Computed values

Formula & Space group & Case & Theory & Remark & Donor level (+1/0) above E$_{v}$ [eV] & Donor level (+1/0) below E$_{c}$ [eV] \\
\hline
zinc-blende CdTe & F-43m & As on Te's site & DD-RSH-CAM & spin-orbit coupling matters here, and is left out; not converged with the cell's size; a lower state may be missing; a charge may not be stable; this method missed its lab check & 0.09 & 1.87 \\